First-principles data

Q: What does harmonic transition-state theory on r2SCAN+rVV10//rev-vdW-DF2 give for the reaction HCOOH* → HCOO* + H* on Ru(0001) precovered with 0.6 cymene per nm² (1.59 nm² cell, cymene: p-cymene) (remark: the same calculation in rev-vdW-DF2 missed its lab check on clean surfaces' barriers; any barrier to entering the layer is left out)?
A: The log10 γ (reaction probability per gas-phase collision with the surface, no blocking by the layer, 300 °C) is 0.0.

Q: What does harmonic transition-state theory on RPBE//rev-vdW-DF2 give for the reaction Mo(C6H6)2* → Mo(C6H6)* + C6H6* on Mo(110) precovered with 11.4 O per nm² (1.75 nm² cell) (remark: the layer has a lower arrangement that the search missed; the path may rise further; only an estimate, as no saddle converged)?
A: The log10 γ (reaction probability per gas-phase collision with the surface, no blocking by the layer, 300 °C) is -8.0.